DFT results

tetragonal Ca₅Mg₄Ag [P4/mmm]; r²SCAN; spectral width of the indefinite-permittivity range: 0.00 eV; average interband ε₂ between 800 and 2500 nm: 8.4
tetragonal Ca₂Pt₃Al₄Ge [P4̄m2]; r²SCAN; spectral width of the indefinite-permittivity range: 0.00 eV; average interband ε₂ between 800 and 2500 nm: 37
MnPd4Al3 [R-3m]; r²SCAN; spectral width of the indefinite-permittivity range: 0.00 eV; average interband ε₂ between 800 and 2500 nm: 18
tetragonal MgPd₂Sb [P4/mmm]; r²SCAN; spectral width of the indefinite-permittivity range: 0.00 eV; average interband ε₂ between 800 and 2500 nm: 20
orthorhombic Sr₂PdZn₃ [Pmm2]; r²SCAN; spectral width of the indefinite-permittivity range: 0.00 eV; average interband ε₂ between 800 and 2500 nm: 26
tetragonal PtZnAl₄ [I4₁/amd]; r²SCAN; spectral width of the indefinite-permittivity range: 0.00 eV; average interband ε₂ between 800 and 2500 nm: 17
tetragonal La₂ScAgO [P4/mmm]; r²SCAN; spectral width of the indefinite-permittivity range: 0.00 eV; average interband ε₂ between 800 and 2500 nm: 24
tetragonal Ni₅Zn₄In [P4/mmm]; r²SCAN; spectral width of the indefinite-permittivity range: 0.00 eV; average interband ε₂ between 800 and 2500 nm: 24
Ca3CuGa3Sn2 [P-62m]; r²SCAN; spectral width of the indefinite-permittivity range: 0.01 eV; average interband ε₂ between 800 and 2500 nm: 36
orthorhombic Ca₂InSi [Amm2]; r²SCAN; spectral width of the indefinite-permittivity range: 0.51 eV; average interband ε₂ between 800 and 2500 nm: 7.0
SrY2Rh9 [R-3m]; r²SCAN; spectral width of the indefinite-permittivity range: 0.00 eV; average interband ε₂ between 800 and 2500 nm: 58
Pd6GeAs2 [P-62m]; r²SCAN; spectral width of the indefinite-permittivity range: 0.00 eV; average interband ε₂ between 800 and 2500 nm: 32
tetragonal BaCaIr₂N₂ [P4̄m2]; r²SCAN; spectral width of the indefinite-permittivity range: 0.65 eV; average interband ε₂ between 800 and 2500 nm: 16
orthorhombic Hf₃RhCu₂ [Cmmm]; r²SCAN; spectral width of the indefinite-permittivity range: 0.00 eV; average interband ε₂ between 800 and 2500 nm: 45
hexagonal Ca₂RhIn₃ [P6₃/mmc]; r²SCAN; spectral width of the indefinite-permittivity range: 0.00 eV; average interband ε₂ between 800 and 2500 nm: 28
hexagonal YZrNi₄Ga₂ [P6̄m2]; r²SCAN; spectral width of the indefinite-permittivity range: 0.00 eV; average interband ε₂ between 800 and 2500 nm: 29
hexagonal V₅Si₃B [P6₃/mcm]; r²SCAN; spectral width of the indefinite-permittivity range: 0.00 eV; average interband ε₂ between 800 and 2500 nm: 47
tetragonal Bi₃Ni₁₈AsS₁₆ [I4/mmm]; r²SCAN; spectral width of the indefinite-permittivity range: 0.00 eV; average interband ε₂ between 800 and 2500 nm: 41
tetragonal Co₆AlGe [P4/mmm]; r²SCAN; spectral width of the indefinite-permittivity range: 0.00 eV; average interband ε₂ between 800 and 2500 nm: 32
tetragonal Ca₂AuBi [P4/mmm]; r2SCAN+rVV10; spectral width of the indefinite-permittivity range: 0.84 eV; average interband ε₂ between 800 and 2500 nm: 11
AlB2-type GdSi₂; r²SCAN; spectral width of the indefinite-permittivity range: 0.00 eV; average interband ε₂ between 800 and 2500 nm: 60
trigonal AuBiAs [P3m1]; r²SCAN; spectral width of the indefinite-permittivity range: 0.00 eV; average interband ε₂ between 800 and 2500 nm: 75
tetragonal Mg₂Ni [I4/mmm]; r²SCAN; spectral width of the indefinite-permittivity range: 0.00 eV; average interband ε₂ between 800 and 2500 nm: 23
Mg8Rh2Zn [C2/m]; r²SCAN; spectral width of the indefinite-permittivity range: 0.00 eV; average interband ε₂ between 800 and 2500 nm: 47
orthorhombic La₂Zn₂In [Cmmm]; r²SCAN; spectral width of the indefinite-permittivity range: 0.00 eV; average interband ε₂ between 800 and 2500 nm: 32
monoclinic La₃Al₂Si₄ [C2/m]; r²SCAN; spectral width of the indefinite-permittivity range: 0.00 eV; average interband ε₂ between 800 and 2500 nm: 39
orthorhombic LaNi₂Sn [Pnma]; r²SCAN; spectral width of the indefinite-permittivity range: 0.00 eV; average interband ε₂ between 800 and 2500 nm: 35
hexagonal Sc₂MoFe₃ [P6₃/mmc]; r²SCAN; spectral width of the indefinite-permittivity range: 0.00 eV; average interband ε₂ between 800 and 2500 nm: 45
tetragonal Sr₅Pd₂Ag [I4/mcm]; r²SCAN; spectral width of the indefinite-permittivity range: 0.00 eV; average interband ε₂ between 800 and 2500 nm: 28
BaAu2SnSb [I-4m2]; r2SCAN+rVV10; spectral width of the indefinite-permittivity range: 0.00 eV; average interband ε₂ between 800 and 2500 nm: 42
ScMgIrPd [P4mm]; r²SCAN; spectral width of the indefinite-permittivity range: 0.00 eV; average interband ε₂ between 800 and 2500 nm: 61
IrZn3 [Pmmn]; r²SCAN; spectral width of the indefinite-permittivity range: 0.00 eV; average interband ε₂ between 800 and 2500 nm: 32